Simulation summary

Crystal, Symmetry, Functional, Result
SrAu2Zn2In, P-3m1, r2SCAN meta-GGA, shear modulus G 28.8 GPa; Young's modulus (Y) 75.8 GPa; transverse contraction ratio 0.32; ρ_calc 9.31 g/cm3; bulk modulus under hydrostatic loading 64.6 GPa; universal anisotropy 0.45
FrAlH2, Cmcm, r2SCAN meta-GGA, E_form -0.23 eV atom⁻¹
Na3Y2PuO6, C2/m, r2SCAN meta-GGA, electron DOS mass mde 20 m_0; Nc at room temperature 2.3e+21 per cm³; spacing of the two lowest conduction bands in the spin channel of the CBM 0.21 eV; mdh* 24 m_0; Nv at room temperature 2.9e+21 per cm³; valence-band separation Ev1 − Ev2 within the VBM spin channel 0.08 eV
Rb5KAu6, Immm, r2SCAN meta-GGA, K–Au nearest-neighbor distance 3.44 Å; Rb–Au nearest-neighbor distance 3.49 Å